clean Ir(111), band of the antisymmetric C-H stretch of CH3 bonded to C (4 modes per cell) at the reacting site after the step ZnEt* → Zn* + Et* (earlier: ZnEt2 dissociates at its bond to Et), 1.0 nm² surface cell | r2SCAN+rVV10 (remark: not checked against measurements; noisy force constants; the product may have lower forms) | infrared intensity (per cell, field normal to the surface) 35 km/mol
tungsten monocarbide (space group P-6m2), calcium replacing tungsten (Ca_W) | optB86b-vdW on r2SCAN geometries (remark: not checked against measurements; may not be converged with the cell's size) | solution energy (against bulk Ca and bulk W) 5.48 eV
SiH2(NHtBu)2 adsorbed on hydroxylated rutile SnO2(110), with 4.7 terminal OH and 4.7 bridging OH per nm², adsorbed as the whole molecule, 0.58 per square nanometre | r2SCAN+rVV10 (remark: at best metastable, as a reacted form is lower in r2SCAN+rVV10) | deformation energy of the surface 0.13 eV | deformation energy of the adsorbate 0.11 eV | interaction energy of the deformed adsorbate and surface -1.16 eV | nonlocal dispersion term of the adsorption energy -0.59 eV
zinc blende Zn0.67Mg0.33O with S on 8.33% of the anion sites, cell and ions relaxed to zero stress, single Zn32Mg16O44S4 SQS cell | r2SCAN+rVV10 | volume per cation site 24.44 Å³
amorphous In-Ga oxide (In:Ga = 1:1), Ga atom (bonded to 6 O; to 5 O without the defect; 2.32 Å from the defect) at interstitial H (charge -1; as a hydroxyl; nearest metals Ga at 2.3 Å, In at 2.6 Å, In at 2.7 Å, Ga at 2.7 Å and Ga at 2.7 Å) | HSE06 on r2SCAN geometries (remark: such values missed their lab check; a learned potential made the glass; metals trap two of the electrons, and in HSE06 such forms are almost never as stable as charge +1; includes a lasting rearrangement of the glass; the sign means little, as η is near 1) | quadrupole coupling C_Q of ⁷¹Ga 12.9 MHz
β-Si3N4(0001) with 6.0 NH2 and 6.0 NH per nm², etch step (*N)2(*NH)SiF + HF(g) + H2O(g) → (*N)2SiF2···*NH2 + H2O(g) (HF adding across the Si-N back bond (to *NH), with H2O as the proton's relay; biaxially strained by -2%), 1.44 nm² cell | HSE06-D3(BJ)//r2SCAN+rVV10 with a ωB97M-V cluster correction (remark: r2SCAN+rVV10 missed its lab check on barriers; other bonds change too) | activation barrier (from the adsorbed state) 1.50 eV | transition-state energy (relative to the separated reactants) 0.25 eV | reverse barrier (from an intermediate) 0.92 eV | overall barrier (largest rise from any state to a later one, desorption included) 1.57 eV
amorphous In-Ga-Zn-O (In:Ga:Zn = 4:1:1), O atom (bonded to 2 In, 1 Ga and 1 Zn at 1.94 to 2.30 Å), melt-quench model no. 7, without defects | r2SCAN with semicore states (remark: such values missed their lab check; a learned potential made the glass) | quadrupole coupling C_Q of ¹⁷O 2.92 MHz
Zn at the coincidence-site interface joining Mo(110) to TiN(001), interfacial solute density of one atom per 0.84 nm², 12:10 surface cells in coincidence at 26.2°, TiN side strained by -1.9% and -4.1% | PBEsol (remark: the same calculation in r2SCAN missed its lab check; an idealized interface, with no sites tried inside the TiN; the fracture surfaces are metastable) | Rice-Wang change in the work of separation per solute atom (negative if embrittling) (solute on the TiN fracture surface) 1.55 eV
4H-SiC(0001), with one OH on each top Si atom, ordered monolayer of the silanetriol C11H27NO3Si (O-H* + R-Si(OH)3 → O-Si(OH)2R* + H2O, R = 11-aminoundecyl), 4.07 molecules per nm², 1 per cell | optB88-vdW on rev-vdW-DF2 geometries (remark: not checked against measurements; on the hexagonally stacked one of this polytype's two terraces; the silanes aren't cross-linked) | reaction energy per molecule (from the uncoated surface and the gas, negative if favourable) -1.85 eV
complexation of aqueous [WO2(C2H3O2)(OH)(H2O)2] by C2H4O2 to form [WO2(C2H4O2)2(OH)2] with loss of H2O, ligand, in any protonation state: acetate | r2SCAN-D4/SMD//B3LYP-D4 with 12 explicit outer waters (remark: not checked against measurements, and ωB97M-V/SMD's mean absolute error on binding constants is 2.5 log units) | log10 of the equilibrium constant at 25 °C -4.1
cubic diamond (carbon), magnesium on a lattice site paired with arsenic on a lattice site (Mg_C–As_C), charge 0, spin 1/2, about C3v symmetry, nucleus: C with 4 C at 1.52 to 1.55 Å, 2.79 Å from the atom with the most spin, mean of 3 alike | r2SCAN on HSE06 geometries | net spin on the atom (in its Voronoi cell) 0.013 electrons
amorphous In-Ga-Zn-O (In:Ga:Zn = 1:1:2), O atom (bonded to 2 Ga and 1 Zn; 2.88 Å from the defect) at an O vacancy (charge +2; the missing O was bonded to 1 In and 2 Ga; nearest metals Ga at 1.8 Å, In at 2.4 Å, Ga at 2.7 Å, Ga at 3.2 Å and In at 3.6 Å) | r2SCAN (remark: not checked against measurements; a learned potential made the glass; without the cell's charged background, about 0.2 eV higher per unit of positive charge; with the core hole its sign may differ) | initial-state O 1s binding-energy shift (relative to its element's mean in the defect-free film) 0.06 eV | initial-state O 1s binding-energy shift (relative to the same atom without the defect) 0.00 eV
wurtzite gallium mononitride (space group P63mc), sulfur replacing nitrogen paired with phosphorus replacing nitrogen (S_N–P_N), charge state +1 | r2SCAN | Bader charge of Ga (one atom 1.5 Å from the defect's centre) 1.35 e | Bader charge of Ga (mean over 2 atoms 2.7 Å from the defect's centre) 1.46 e | Bader charge of Ga (mean over 2 atoms 2.8 Å from the defect's centre) 1.56 e | Bader charge of N (one atom 2.9 Å from the defect's centre) -1.60 e | Bader charge of N (mean over 3 atoms 3.6 Å from the defect's centre) -1.60 e | Bader charge of Ga (one atom 3.7 Å from the defect's centre, the 3rd highest in value of 3 sorts there) 1.44 e
6-layer MoS2 film with layer sequence AbA BcB AbA BcB CaC BcB (anion sites in capitals, lettered from the bottom), sites labeled bottom to top, uppercase for anions and lowercase for cations | optB86b-vdW (remark: not checked against measurements) | lattice constant (fixed at the lone layer's) 3.161 Å | electrostatic potential step (vacuum above minus below) -59.5 mV | out-of-plane 2D polarization (positive upward) -0.527 pC/m
amorphous Ga-Zn-O with Ga:Zn = 1:5, O atom (bonded to 1 Ga and 2 Zn; to 2 Ga and 2 Zn without the defect; 2.33 Å from the defect) at an O vacancy holding one H (charge -1; as H on metal; the missing O was bonded to 1 Ga and 3 Zn; nearest metals Ga at 1.6 Å, Zn at 1.7 Å, Zn at 2.1 Å, Zn at 2.2 Å and Zn at 3.0 Å) | r2SCAN (remark: not checked against measurements; a learned potential made the glass; it may ionize in a larger cell; metals trap two of the electrons, and in HSE06 such forms are almost never as stable as charge +1; without the cell's charged background, about 0.2 eV higher per unit of positive charge; with the core hole its sign may differ) | initial-state O 1s binding-energy shift (relative to its element's mean in the defect-free film) -0.18 eV | initial-state O 1s binding-energy shift (relative to the same atom without the defect) -0.46 eV
clean α-Al2O3(0001), Al atom (bonded to 3 N, and to 3 O of the surface) of intact adsorbed Al(NMe2)3, adsorption density 0.73 nm⁻² | PBEsol ΔSCF on r2SCAN+rVV10 geometries (remark: not checked against measurements; partly dissociated, with a bond stretched by over 18%) | core-level Al 2p3/2 binding-energy shift (relative to Al bonded to 3 N in gaseous Al(NMe2)3) 0.99 eV
quartz-type germanium(IV) oxide, nitrogen replacing oxygen paired with nitrogen replacing oxygen (N_O–N_O), charge +1, C1 symmetry, local vibrational mode: the 3rd highest of 5, in a phonon gap | r2SCAN (remark: its lab check passed, but had no case like this) | isotope shift of the harmonic wavenumber (¹⁵N in place of ¹⁴N at both of the defect's N) -13.1 cm-1 | isotope shift of the harmonic wavenumber (¹⁸O in place of ¹⁶O at a nearby O) -24.4 cm-1
amorphous In-Ga-Zn-O (In:Ga:Zn = 10:1:1), O atom (of a hydroxyl; neighbours In at 2.01 Å (which has 5 O), In at 2.16 Å (6 O), In at 2.49 Å (5 O); H at 1.043 Å; 1.04 Å from the defect) at interstitial H (charge +1; as a hydroxyl; nearest metals In at 2.5 Å, In at 2.6 Å, In at 2.6 Å, In at 2.7 Å and In at 3.2 Å) | r2SCAN (remark: not checked against measurements; a learned potential made the glass; without the cell's charged background, about 0.2 eV higher per unit of positive charge; with the core hole its sign may differ) | initial-state O 1s binding-energy shift (relative to its element's mean in the defect-free film) 0.70 eV | initial-state O 1s binding-energy shift (relative to the same atom without the defect) 1.16 eV
HfO2 with the monoclinic P21/c structure and 12.5% cationic substitution by Ce, in-plane cell vectors of the polar phase's (001) plane scaled by -2% biaxial strain, own orientation of lowest energy, one special quasi-random Hf28Ce4O64 cell | r2SCAN+rVV10 (remark: the monoclinic phase is strongly distorted) | mean Born effective charge of Ce 5.42 e | mean Born effective charge of Hf 5.23 e | mean Born effective charge of O -2.63 e
gaseous TaCl4(OAc), name: (acetato)tetrachlorotantalum | binary-encounter-Bethe (BEB) theory on G0W0 levels//ωB97X-D3(BJ) (remark: not checked against measurements) | total electron-impact ionization cross section at 12 eV 0.232 Å² | total electron-impact ionization cross section at 15 eV 2.88 Å² | total electron-impact ionization cross section at 20 eV 8.63 Å² | total electron-impact ionization cross section at 30 eV 16.7 Å² | total electron-impact ionization cross section at 50 eV 23.5 Å² | total electron-impact ionization cross section at 70 eV 25.0 Å²
hydroxylated (111) surface of bixbyite-type In2O3 with a bridging OH coverage of 3.4 nm⁻², Sn atom (in C6H18N3Sn; bonded to 3 N, and to O of the surface) of the adsorbed product of the step O-H* + Sn(NMe2)4 → O-Sn(NMe2)3* + HNMe2, adsorption density 0.56 nm⁻² | r2SCAN ΔSCF on r2SCAN+rVV10 geometries (remark: not checked against measurements; the product may have lower forms) | core-level Sn 3d5/2 binding-energy shift (relative to Sn bonded to 4 N in gaseous Sn(NMe2)4) -0.45 eV | initial-state part of the Sn 3d5/2 shift (relative to Sn bonded to 4 N in gaseous Sn(NMe2)4) 0.49 eV | final-state (screening) part of the Sn 3d5/2 shift (relative to Sn bonded to 4 N in gaseous Sn(NMe2)4) -0.94 eV
HF-mediated Cd–Te bond scission in the CdTe model cluster Cd(OH)(H2O)2-TeH in water, pathway with the entering group first bound to the metal, at 1 M etchant with 3 more explicit waters | ωB97M-V/SMD//B3LYP-D4 (remark: this method missed its lab check; the change with temperature is unreliable; the metal has fewer neighbors than in many solids, so may react far more easily than its film; the metal may hold too few waters; ωB97M-V's barriers on metals are below measured ones) | Gibbs energy barrier at 80 °C (largest rise from the reactants or any minimum reached first) 65.8 kJ/mol | log10 of the Eyring rate per bond in s⁻¹ (80 °C, 1 mol/L of etchant) 3.1
Si at a Hf site in the (-111) twin boundary of the monoclinic HfO2 polymorph, substituting on the most compressed Hf site, charge 0, one solute atom per 1.32 nm² | r2SCAN (remark: not checked against measurements) | segregation energy from a substitutional site in bulk HfO2 (negative if bound) -0.65 eV
parallel WSi2N4 bilayer with the top layer sliding from AbBcBbA BcCaCcB to AbBcBbA CaAbAaC stacking, P⊥ = 4 GPa, sites bottom → top, anions uppercase | HSE06-D3(BJ) on r2SCAN+rVV10 geometries (remark: not checked against measurements) | change in the electrostatic potential step (vacuum above minus below) -478.2 mV | switchable 2D polarization (half the magnitude of the change in the vertical dipole per area) 2.117 pC/m
Ga–N bond cleavage in GaCl2(H2O)-NHGa(OH)2(H2O) (a cluster model of GaN) by HF2⁻ in aqueous solution, pathway with the entering group first bound to the metal, at 1 M etchant with 3 more explicit waters | PBE0-D3(BJ)/SMD//B3LYP-D4 (remark: this method missed its lab check; the change with temperature is unreliable; the metal has fewer neighbors than in many solids, so may react far more easily than its film; the metal may hold too few waters; ωB97M-V's barriers on metals are below measured ones; forms with a further bridge, which can be much lower, were left out) | log10 of the Eyring rate per bond in s⁻¹ (80 °C, 1 mol/L of etchant) 5.3
free-standing ZrO2 slab (parent phase: non-polar orthorhombic Pbcn, orientation: (100), cation layers: 6), indices for (a, b, c) = (5.0, 5.6, 5.2) Å, 1 HF(ads) per 29 Å² on each side | r2SCAN+rVV10 (remark: not checked against measurements; the Pbcn crystal isn't quite a minimum) | change from the bulk in the spacing between cation layers 1 and 2 (counted from the surface, mean of both faces) -7.1 % | change from the bulk in the spacing between cation layers 2 and 3 (counted from the surface, mean of both faces) 3.5 % | change from the bulk in the spacing between cation layers 3 and 4 (counted from the surface, mean of both faces) -5.8 %
zinc-blende boron nitride, tungsten interstitial (W_i), electrically neutral | HSE06 (remark: from a small supercell, whose images affect the defect strongly) | distance from W to N (the nearest N) 2.04 Å | stretching force constant between W and N (the nearest N) 22.6 eV/Å² | distance from W to N (the 2nd to 3rd nearest N) 2.04 Å | stretching force constant between W and N (the 2nd to 3rd nearest N) 20.5 eV/Å² | distance from W to N (the 4th to 6th nearest N) 2.06 Å | stretching force constant between W and N (the 4th to 6th nearest N) 20.7 eV/Å²
reaction Rh(cod)(Cp)* → Rh(cyclo[CCHCHCHCH])(cod)* + H* on Rh(111) precovered with 7.6 CO per nm², 1.57 nm² cell, cod: 1,5-cyclooctadiene | rev-vdW-DF2 (remark: this method missed its lab check on clean surfaces' barriers) | activation barrier from the adsorbed reactant 0.94 eV | energy of the transition state less that on the clean surface, both relative to the gas -0.51 eV
reaction AlH2(CH3)* → AlH2* + CH3* on Al/Cu-terminated η2-CuAl(001) (axes b < c < a) | optB88-vdW//rev-vdW-DF2 (remark: the same calculation in rev-vdW-DF2 missed its lab check) | activation barrier from the adsorbed reactant 0.84 eV | energy of the transition state relative to the gas-phase reactant -1.39 eV
copper dialuminide (space group I4/mcm), one excess Al atom, having replaced one Cu by kick-out, that Cu pushed off its site | r2SCAN + dilute-defect thermodynamics (remark: not checked against measurements) | effective formation energy at low temperature (stoichiometric crystal) 1.58 eV
one Sn adatom at the triangular-microfaceted B step of the Zn(0001) surface | transition-state theory on RPBE with r2SCAN+rVV10's prefactor (remark: the same calculation in r2SCAN+rVV10 missed its lab check on barriers) | rate per path of descending the step by a hop (25 °C) 7.6 s⁻¹ | rate per path of descending the step by a hop (100 °C) 1600 s⁻¹ | rate per path of descending the step by a hop (250 °C) 680000 s⁻¹ | rate per path of descending the step by a hop (400 °C) 2e+07 s⁻¹
substitutional carbon (C_O) with additional hydrogen near the a-Al2O3/a-In3GaZn2O8 heterointerface, within non-crystalline Al2O3, 0.3 Å from interface no. 1 | HSE06 (remark: one site in one model; its depth differs with its charge) | net spin moment (charge state +1) 0.00 μB